Calculated properties

| Crystal | Symmetry | Case | Theory | Result |
|---|---|---|---|---|
| CoRu4 | R-3m, no. 166 | - | DFT-PBEsol | bulk modulus B 305 GPa |
| La3NOS2 | C2/m | (100) surface, 7.8 Å film | hybrid DFT (HSE06) | electron affinity (EA) 2.41 eV |